Calculated properties

* hexagonal SnTi4C2Sb in P-6m2: r2SCAN elastic constant (C11) 239 GPa, elastic constant (C12) 116 GPa, elastic constant (C13) 83.3 GPa, elastic constant (C33) 267 GPa, elastic constant (C44) 99.0 GPa
* tetragonal Al3Ni12As in P4/mmm: r2SCAN field gradient Vzz (As) 3.29 ×10²¹ V/m², field gradient's asymmetry (As) 0.00, quadrupole coupling size (As) 24.8 MHz, highest NQR line (As) 12.4 MHz
* orthorhombic Mo3TaSe2S6 in Pmm2: r2SCAN+rVV10 mean Bader basin volume (Ta) 12.0 Å³, mean Bader basin volume (Mo) 13.0 Å³, mean Bader basin volume (Se) 23.3 Å³, mean Bader basin volume (S) 21.7 Å³
* Cs3RbAu2As2 in Pm: r2SCAN+rVV10 mean electron effective mass 0.40 m_e
* monoclinic LaVP2O8 in C2/m: r2SCAN+U gap slope with pressure -3.9 meV/GPa, computed gap slope with log volume 0.49 eV, computed least direct gap slope with log volume 0.50 eV, log moment slope with log volume 0.12, hydrostatic bulk modulus 125 GPa
* SrRu2As2 in I4/mmm: r2SCAN permittivity at 633 nm (ε1) 5.1, permittivity at 633 nm (ε2) 14
* orthorhombic ZnGdCsSe3 in Cmcm: r2SCAN+rVV10 computed least direct gap slope with log volume -0.03 eV, log moment slope with log volume 0.01, hydrostatic bulk modulus 27.0 GPa
* cubic Cu2Pt6B in Fm-3m: r2SCAN shear modulus 42.5 GPa, Young's modulus 120 GPa, Poisson ratio 0.41, density 17.2 g/cm³, hydrostatic bulk modulus 228 GPa, universal anisotropy index 0.34
* monoclinic VAgCaO4 in P2_1/m: r2SCAN electrons per atom (filled shells, Ag 4d) 9.8, band centre from the valence band top (filled shells, Ag 4d) -1.69 eV, electrons per atom (filled shells, V 3d) 3.0, band centre from the valence band top (filled shells, V 3d) -3.78 eV, electrons per atom (filled shells, O 2p) 5.0, band centre from the valence band top (filled shells, O 2p) -2.80 eV
* orthorhombic Ga2TiZr3 in Cmmm: r2SCAN plasma frequency 2.28 eV, rms Fermi velocity 2.43 ×10⁵ m/s, resistivity times mean free path 24.5 ×10⁻¹⁶ Ω m², lowest plasma frequency 1.89 eV, highest plasma frequency 2.62 eV, resistivity times mean free path along best axis 18.7 ×10⁻¹⁶ Ω m²
* hexagonal In9Ir2Ca in P6/mmm: r2SCAN unscreened plasma energy of free electrons 3.20 eV, least unscreened plasma energy over polarisations 3.00 eV, lowest plasmon 12.45 eV, plasmonic quality −ε1/ε2 at 633 nm 0.07, sunlight absorbed by an opaque piece 40 %, daylight through a 10 nm film 14 %
* rhombohedral NbBaF6 in R-3m: r2SCAN electron density of states mass 6.0 m_e, effective density of conduction states at 300 K 3.7e+20 per cm³, distance to the next conduction band of its spin 0.00 eV, distance to the conduction bottom of the other spin 0.44 eV, hole mass 36 m_e, hole density of states mass 22 m_e